First-principles data

compound; space group; case; method; calculated band-gap energy [eV]
YOI; R-3m; -2.4% biaxial strain in the (0001) plane; rev-vdW-DF2; 1.83